Crystal; Symmetry; System; Method; Result
FeCaOS; P21, no. 4; -2.4% biaxial strain in the (100) plane; DFT-PBEsol; "highest Gamma-point phonon wavenumber of the calculated cell 603.1 cm-1; largest atomic spin magnetic moment 2.720 Bohr magnetons; E_strain 8.419 meV/atom; avg. in-plane stress (+ = tension) -3.446 GPa"
Cd6Se3STe2; C2, no. 5; -; DFT-HSE06; "highest Gamma-point phonon wavenumber of the calculated cell 249.4 cm-1; enthalpy of mixing ΔH_mix from the I-4m2 end members Cd3Se2Te and Cd3S2Te 1.199 meV/atom"
Ca2RbO6I; R-3, no. 148; -; DFT-r2SCAN; highest Gamma-point phonon wavenumber of the calculated cell 736.6 cm-1
GaLaOSeS; P21/m, no. 11; -; r²SCAN+D3(BJ)-ATM; "highest Gamma-point phonon wavenumber of the calculated cell 686.9 cm-1; enthalpy of mixing ΔH_mix from the Pbcm end members LaGaOS2 and LaGaOSe2 7.402 meV/atom"
Cd4SbAsI2; I-4; -; DFT-HSE06; "highest Gamma-point phonon wavenumber of the calculated cell 231.6 cm-1; enthalpy of mixing ΔH_mix from the I-42d end members Cd2AsI and Cd2SbI 1.605 meV/atom"
β-cristobalite-type germanium(IV) oxide; I-42d, no. 122; -; DFT-r2SCAN; highest Gamma-point phonon wavenumber of the calculated cell 930.8 cm-1
potassium chromite; Cmcm, no. 63; -; MACE-MPA-0 (machine-learned potential); highest Gamma-point phonon wavenumber of the calculated cell 563.2 cm-1
RhNaRb2I2Br4; C2/m, no. 12; -; DFT-r2SCAN; highest Gamma-point phonon wavenumber of the calculated cell 238.2 cm-1
lead hafnium oxide; C2/m, no. 12; -; DFT-PBEsol; highest Gamma-point phonon wavenumber of the calculated cell 629.3 cm-1
HfK2F4Br2; C2/m, no. 12; -; DFT-r2SCAN; highest Gamma-point phonon wavenumber of the calculated cell 592.1 cm-1
In4BrCl3; Cm; -; SevenNet-l3i5 (machine-learned potential); "highest Gamma-point phonon wavenumber of the calculated cell 115.8 cm-1; enthalpy of mixing ΔH_mix from the Cmcm end members InCl and InBr 1.912 meV/atom"
InCu2BS4; I-4, no. 82; -; DFT-PBEsol; "highest Gamma-point phonon wavenumber of the calculated cell 595.1 cm-1; enthalpy of mixing ΔH_mix from the I-42d end members CuInS2 and CuBS2 27.18 meV/atom"
B2 RuSc; -; -; DFT-PBEsol; "highest Gamma-point phonon wavenumber of the calculated cell 248.7 cm-1; polycrystalline Poisson's ratio ν (Hill average) 0.334; speed of sound (longitudinal, polycrystalline) 5.562 km/s; shear sound speed (polycrystalline) 2.778 km/s; Debye temperature (elastic) 368.9 K"
YLiS2; I41/amd, no. 141; -; DFT-PBEsol; highest Gamma-point phonon wavenumber of the calculated cell 292.6 cm-1
Au4Ca2Ba2As3P; Cm, no. 8; -; DFT-r2SCAN; "highest Gamma-point phonon wavenumber of the calculated cell 262.4 cm-1; enthalpy of mixing ΔH_mix from the P-3m1 end members BaCaAu2As2 and BaCaAu2P2 1.713 meV/atom"
Lu5ScTaO12; P1; -; DFT-r2SCAN; "highest Gamma-point phonon wavenumber of the calculated cell 781.4 cm-1; enthalpy of mixing ΔH_mix from the R-3 end members Sc6TaO12 and Lu6TaO12 3.234 meV/atom"
Hg3CdTe3Se; Cm, no. 8; -; DFT (LDA); "highest Gamma-point phonon wavenumber of the calculated cell 181.2 cm-1; enthalpy of mixing ΔH_mix from the I-42m end members CdHg3Se4 and CdHg3Te4 5.513 meV/atom"
C2GeSi5; Pmm2, no. 25; -; GFN1-xTB (tight binding); highest Gamma-point phonon wavenumber of the calculated cell 732.2 cm-1
K2CdFCl3; Immm; -; DFT-r2SCAN; highest Gamma-point phonon wavenumber of the calculated cell 421.2 cm-1
Ba2CaB2Se4S2; P-1; -; DFT-HSE06; "highest Gamma-point phonon wavenumber of the calculated cell 842.2 cm-1; enthalpy of mixing ΔH_mix from the C2/m end members Ba2CaB2S6 and Ba2CaB2Se6 1.233 meV/atom"
Zn2HgBeMg2Te6; C2, no. 5; -; DFT-HSE06; "highest Gamma-point phonon wavenumber of the calculated cell 430.0 cm-1; enthalpy of mixing ΔH_mix from the Imm2 end members MgHgZnTe3 and MgBeZnTe3 -7.123 meV/atom"
Co2AgAl; Fmmm; -; MACE-MPA-0 (machine-learned potential); highest Gamma-point phonon wavenumber of the calculated cell 300.4 cm-1
Co3Ta; Fmmm, no. 69; -; PET-OMat-S (machine-learned potential); highest Gamma-point phonon wavenumber of the calculated cell 234.0 cm-1
AgCuCdSnSe2S2; P1; -; DFT-r2SCAN; "highest Gamma-point phonon wavenumber of the calculated cell 310.5 cm-1; enthalpy of mixing ΔH_mix from the I-4 end members AgCuCdSnSe4 and AgCuCdSnS4 1.477 meV/atom"